Simulation summary

A surface Mo atom (bonded to O and 10 Mo, and to 2 C of the adsorbate; 0.9 Å below the adsorbate-free surface's top heavy atom) beside intact adsorbed CoCp(CO)2 on Mo(110) with half a monolayer of O adsorbed at three-fold hollows in a (2×1) pattern (coverage 0.89 × 10¹⁴ cm⁻²) was studied in PBEsol ΔSCF on r2SCAN+rVV10 geometries (remark: its lab check passed, but had no case like this), where its core-level Mo 3d5/2 binding energy (from the Fermi level, calibrated to one measured line) equals 228.29 eV and its core-level Mo 3d5/2 binding-energy shift (relative to the substrate's own line) equals 0.39 eV.